r²SCAN predicts that cubic SrNbO₃ has an average DOS within approximately ±0.2 eV of the Fermi level of 0.241 states/eV per atom.
LDA gives ordered In₁.₅Al₀.₅O₃ (space group #146) (biaxial ε∥ = -1.6%, (0001) plane) an electron band mass of 0.20 mₑ.
PET-OMat-S (machine-learned potential) gives Si₂CGe (space group #156) (-3.6% uniaxial deformation along [0001]) (remark: without LO-TO splitting) a highest Γ-point phonon frequency of 725 cm⁻¹.
vdW-DF2 gives RuNb3O8 (space group R-3) a formation energy of -2.47 eV/atom.
HSE06@PBE gives Cs₂PbSnCl₆ (space group #83) (ε = -3% along [110], all other strain components zero) a calculated band gap of 1.85 eV.
r²SCAN gives ordered In₀.₅Ga₀.₅Se (space group #23) an a of 6.558 angstrom, a b-axis length of 7.941 angstrom, a c lattice constant of 8.022 angstrom, a ρ_calc of 5.445 g/cm3, a mean nearest-neighbour distance of 2.670 angstrom and a minimum first-shell coordination distance d_min of Ga of 2.438 angstrom.
PBEsol gives Ta₃Nb₃CN₅ (space group #8) (biaxial ε∥ = -0.8%, (001) plane) an average DOS within approximately ±0.4 eV of the Fermi level of 0.267 states/eV per atom, an energy relative to the unstrained structure of 3.076 meV per atom and an average in-plane stress (σxx + σyy)/2 (tensile > 0) of -5.845 GPa.
GW (G₀W₀@LDA) predicts that GeSi3 (space group P3m1) (at 2 GPa) has a calculated direct gap Eg,dir of 1.217 eV.